Computed values

h-boron nitride, N–vacancy defect pair (N<sub>B</sub>–V<sub>B</sub>), at the measured lattice, charge -2, spin 1/2, about C1 symmetry, nucleus: B with 3 N at 1.43 to 1.48 Å, 2.39 Å from the atom with the most spin
functional: DD-PBE0 on HSE06 geometries
isotropic component of the boron-11 hyperfine interaction: -1.79 MHz
A<sub>dip</sub>(¹¹B) (A∥ = A<sub>iso</sub> + 2A_dip): 5.12 MHz
nuclear quadrupole coupling constant of ¹¹B: 3.22 MHz
spin-up minus spin-down electron count in the atom's Voronoi cell: 0.088 electrons